Simulation summary

Zr4IrAl (space group I422); r2SCAN (remark: metallic, and in good metals electrons carry most of the heat); bulk/shear modulus ratio 3.60; longitudinal sound velocity 4.69 km/s; shear wave velocity 2.11 km/s; average speed of sound 2.38 km/s; characteristic Debye temperature Θ 260 K; minimal lattice thermal conductivity (k_min) 0.67 W/(m K)